PET-OMAD-S+D3(BJ) (machine-learned potential) gives Cd3Se2Te in #36 a lowest optical phonon at the zone centre (negative if imaginary) of 25.83 cm⁻¹.
PET-MAD-S 1.6 (machine-learned potential) predicts that Al2AsN in #123 (uniaxial strain ∥ [100]: -4.5%) has a lowest optical phonon at the zone centre (negative if imaginary) of -360.8 cm⁻¹.